First-principles data

Compound, Symmetry, Case, Method, Remark, Result, observed
Hf2NbAg intermetallic, P4/mmm, -, PET-MAD-S 1.6 (machine-learned potential), -, second-order elastic constant C44 70.66 GPa; ν (Hill average) 0.348, -
LuIn3C6N12, R3, -, HSE06, -, bulk elastic modulus 84 GPa, -
silver cadmium aluminum sulfide AgCdAlS3, Cm, -, r2SCAN+SOC, doubtful, harmonic average of the effective mass of holes over crystal directions 1.200 m_0, -
cadmium cyanamide (CdCN2), R-3m, -, HSE06, -, softest optical mode frequency at q = 0 (negative if unstable) 179.1 1/cm, -
CaAu2AgZn2 intermetallic, P-3m1, -, HSEsol, -, theoretical band-gap energy 0.00 eV, -
B4 zinc(II) oxide, -, "+1% uniaxial strain along [1-100], other dimensions held", HSE06, -, theoretical band-gap energy 2.33 eV, "unstrained ZnO (hexagonal, P63mc): band gap = 3.35 eV"
LiLa2AuO2Se2, P-4m2, +1.6% biaxial strain in the (001) plane, LDA, -, strain-induced change in total energy 3.825 meV/atom; mean in-plane stress (negative in compression) 2.131 GPa, -
Ga6N5P, P31m, -, PBEsol, -, static k value 12.0, -